Simulation summary

## 10^19.95 cm⁻³ Na-doped SnSe from growth at 700 °C and anion share 1
HSE (33% exact exchange) defect energies in mass action results
decimal logarithm of the hole number density per cubic centimetre: 20.07
supersaturation in energy terms: -0.0423 eV

## Si, doped with 10^20.25 cm⁻³ Ga, grown at 1200 °C with 10^0 bar of hydrogen, annealed at 725 °C
VASP (PBEsol with hybrid band edges) results
decimal logarithm of the hole number density per cubic centimetre: 20.25
acceptor level EA: 0.0431 eV
supersaturation in energy terms: 0.125 eV

## solid solution of 20 mol% GaP in GaAs, Be-doped at a level of 10^19.5 cm⁻³, after growth at 1000 °C with anion share 0.4
VASP (PBEsol with hybrid band edges) results
decimal logarithm of the hole number density per cubic centimetre: 19.34
supersaturation in energy terms: -0.301 eV

## Ge:Ga ([Ga] = 10^20.22 cm⁻³) grown at 800 °C
VASP (PBEsol with hybrid band edges) results
decimal logarithm of the hole number density per cubic centimetre: 20.22
log10 of the compensating charge density in cm⁻³: 13.79
supersaturation in energy terms: -0.255 eV

## GaP doped to 10^18 cm⁻³ with magnesium, grown at 600 °C in 10^−4 bar of hydrogen with the anion chemical potential a fraction 0.85 of the way from the anion-poor to the anion-rich limit, and subsequently annealed at 600 °C
VASP (PBEsol) results
decimal logarithm of the hole number density per cubic centimetre: 17.91
base-10 logarithm of the equilibrium solubility in cm⁻³: 17.79
supersaturation in energy terms: 0.0699 eV

## C-doped InAs–47% GaAs (doping level 10^16.1 cm⁻³) annealed at 400 °C after growth at 500 °C in 10^−1 bar of hydrogen at anion share 0.5
VASP (PBEsol) results
decimal logarithm of the hole number density per cubic centimetre: 18.05
log10 of the compensating charge density in cm⁻³: 15.19
supersaturation in energy terms: 1.48 eV

## boron-doped diamond (C) with [B] = 10^20.38 cm⁻³ grown at 1700 °C
VASP (PBEsol) results
decimal logarithm of the hole number density per cubic centimetre: 20.38
supersaturation in energy terms: 0.0469 eV

## GaP–GaAs alloy (30% GaAs) doped with Zn to 10^18.7 cm⁻³, grown at 1000 °C, anion share 0.8 and a hydrogen partial pressure of 10^−1 bar, with a post-growth anneal at 550 °C
Our DFT code (r²SCAN) results
decimal logarithm of the hole number density per cubic centimetre: 18.67
acceptor level EA: 0.0368 eV
supersaturation in energy terms: -0.801 eV